DFT results

When Zr2Al [I4/mmm] is calculated with LDA, the E_form is -0.30 eV/atom. We ran HSE06+D3 on ScFBrI [R3m] and found that its calculated minimum direct energy gap is 2.662 eV. We ran r²SCANh on InAl4Sb5 [Imm2] ((001) plane strained biaxially by -1.5%) and found that its calculated band gap is 1.60 eV. We ran N12 on NaCaIrH6 [F-43m] and found that its calculated band gap is 3.40 eV. When In2BBi3 [Cm] is calculated with PBEsol, the mean distance between the boron site and the 5 closest atoms is 2.519 Å. We ran r²SCAN+rVV10 on NiNbTe [P3m1] and found that its C13 is 104.6 GPa, its C33 is 104.6 GPa, its C44 is 38.71 GPa, its Hill-averaged Poisson ratio is 0.369, its polycrystalline longitudinal sound velocity is 4.365 km s⁻¹ and its aggregate shear-wave velocity VS is 1.986 km s⁻¹. When lanthanum indate [P6_3/mmc] (-3% uniaxial deformation along [11-20], cell otherwise fixed) is calculated with HSE06, the calculated minimum direct energy gap is 4.138 eV, the E(ε) − E(0) is 9.920 meV atom⁻¹ and the axial stress under uniaxial loading (tensile positive) is -6.941 GPa. When LuTl2InCl6 [R3] is calculated with PBEsol (remark: without LO-TO splitting), the ω_max(Γ) is 264 cm⁻¹.